Computed values

According to LAK on r2SCAN geometries, an O atom (bonded to 1 In, 1 Ga and 1 Zn; 2.78 Å from the defect) at an O vacancy (charge +2; the missing O was bonded to 1 In, 1 Ga and 1 Zn; nearest metals Zn at 1.9 Å, In at 2.2 Å, Ga at 2.5 Å, Ga at 3.2 Å and Ga at 3.3 Å) in low-density amorphous structure of InGaZnO$_4$ at 4.75 grams per cubic centimetre (remark: such values missed their lab check; a learned potential made the glass) has a ¹⁷O quadrupolar coupling constant C_Q of 4.53 MHz.